At the PBEsol level, Ga2AlP2As in P3m1 shows a hole mass (harmonic mean over directions) of 0.184 m_e, a shear modulus (Hill average) of 47.36 GPa, a Young's modulus (Hill average) of 118.8 GPa, an elastic constant C11 of 152.4 GPa and an elastic constant C12 of 49.13 GPa. At the optB86b-vdW level, SnGe2SiO8 in Cmm2 shows a calculated smallest direct gap of 2.181 eV. At the PBEsol level, TaNbW2 in F-43m shows a lattice constant a of 6.411 Å, a density of 16.17 g/cm³, a mean distance to the nearest neighbour of 2.776 Å, a shortest distance from Nb to its first shell of neighbours of 2.776 Å and a longest distance from Nb to its first shell of neighbours of 2.776 Å. At the r²SCAN+rVV10 level, InAlP2 in R3m (-1.2% uniaxial strain along [11-20]) shows a hole mass (harmonic mean over directions) of 0.297 m_e, an energy relative to the unstrained cell of 1.153 meV/atom and a uniaxial stress, positive in tension of -1.350 GPa. At the PBE level, ordered Hg₀.₅Cd₀.₅CO₃ in R3̄ (+4.5% biaxial strain in the (0001) plane) shows a calculated smallest direct gap of 1.988 eV. According to PBE, Fe₂CoPd₅ in P4/mmm has a density of states within about 0.2 eV of the Fermi level of 0.655 states/eV per atom, a spin polarisation near the Fermi level of -54.12 % and a largest spin moment on one atom of 3.079 μB. At the PBEsol level, LiCrTiO₄ in Imma (+0.8% biaxial strain in the (010) plane) shows a net magnetic moment of 0.00 μB per atom. At the HSE06 level, ScSb₃Se₃Te₃ in Cm shows a calculated smallest direct gap of 1.246 eV. At the PBE+D3(BJ) level, WPCl in P-6m2 (at 0.5 GPa) shows a lattice constant a of 3.005 Å, a lattice constant c of 12.85 Å, a density of 8.273 g/cm³, a mean distance to the nearest neighbour of 2.501 Å, a shortest distance from P to its first shell of neighbours of 2.481 Å and a longest distance from P to its first shell of neighbours of 2.481 Å. At the PBEsol level, ScTaSn₂ in Pmn2₁ shows a formation energy of -0.15 eV per atom. At the PBE level, ZrSn3S6Te2 in Cm (+2.4% biaxial strain in the (001) plane) (remark: doubtful) shows an energy relative to the unstrained cell of 3.847 meV/atom. According to PBE, RuCoAgAl in F-43m has a bulk modulus of 165 GPa.